Simulation summary

Formula, Case, Functional, Remark, "Initial-state part of the C 1s shift (relative to C bonded to 3 F and C in gaseous Hhfac, 1.34, 1.34, 1.34 and 1.52 Å from its heavy neighbours) [eV]"
"fluorinated bixbyite Y2O3(111), with 3.1 bridging F per nm²", "C atom (in C5HF6O2; bonded to 3 F and C; C-F 1.33 to 1.35 Å, C-C 1.54 Å) of reacted hexafluoroacetylacetone (enol) (split into C5HF6O2 (on Y) and H (on O)), coverage 0.52 per nm²", r2SCAN ΔSCF on r2SCAN+rVV10 geometries, not checked against measurements; other products may be lower, -0.61